First-principles data

CsAgBeF4 (No. 11) by r²SCAN shifted to the HSE06 gap => long-wavelength index of refraction 1.53, high-frequency dielectric constant 2.33, n(589 nm) 1.54, long-wavelength Δn 0.010, optical anisotropy Δn (589 nm) 0.012, V_d 71
RbCON4H (No. 2) by HSE06 hybrid DFT => calculated bandgap 5.21 eV
BaCoSi2 (No. 59) by r2SCAN meta-GGA => plasma energy 3.57 eV, Fermi velocity v_F (rms) 4.14 ×10⁵ m/s, resistivity–mean free path product (ρλ) 17.9 ×10⁻¹⁶ Ω m², smallest principal plasma frequency 1.11 eV, highest plasma frequency ω_p in any direction 4.88 eV, product of resistivity and electron mean free path along the most favourable axis 10.5 ×10⁻¹⁶ Ω m²
EuPaI6 (No. 15) by r²SCAN+rVV10 => NN Pa–I separation 3.04 Å, NN Eu–I separation 3.19 Å
C6H6Br3N (No. 11) by r²SCAN+rVV10 shifted to the HSE06 gap => real part of the refractive index for E ∥ b at 589 nm 1.65, 589 nm refractive index for polarization 51° off the c-axis 1.86, n (λ = 589 nm, E at 34° to a) 2.11
NiGe2 (Cmce) by r2SCAN meta-GGA => volume-normalized absorption cross section of a small nanosphere in water (400–700 nm) 10 μm²/μm³, volume-normalized absorption cross section of a small nanosphere in water (700–1350 nm) 4.9 μm²/μm³
LaRuAsF (No. 129) by r2SCAN meta-GGA => d ln μ/d ln V of the magnetic moment μ 3.14, bulk modulus −V(∂P/∂V) 114 GPa
In4Ga2Bi (No. 65) by r2SCAN meta-GGA => unscreened free-carrier plasma energy ħω_p 7.26 eV, smallest eigenvalue of the unscreened plasma frequency tensor 6.62 eV, lowest plasmon frequency 12.11 eV, −ε_1/ε_2 at 633 nm 1.0, solar absorptance of an opaque sample 18 %, luminous transmittance T_lum for a 10 nm thin film 11 %
Y4RhIr2 (R-3m) by r2SCAN meta-GGA => shear modulus G 40.8 GPa, E-modulus 108 GPa, Poisson's coefficient ν 0.33, theoretical density 8.92 g/cc, bulk modulus −V(∂P/∂V) 105 GPa, universal elastic anisotropy index 1.1
SrRhPF (No. 129) by HSE06 hybrid DFT => maximum magnitude of the atomic-sphere moment μ(Rh) 0.33 μB
RbK2GdNb2O8 (No. 164) by r2SCAN meta-GGA => electron DOS mass m_de 1.1 m0, electron effective density of states (Nc) at 300 K 3e+19 per cm³, splitting between the lowest CB and the next like-spin CB 0.00 eV, energy separation to the opposite-spin conduction band minimum 0.21 eV, hole effective mass 5.9 m0, m_dh* 14 m0
ScZr2Fe3 (No. 123) by r2SCAN meta-GGA => total magnetic moment per atom 0.00 μB/atom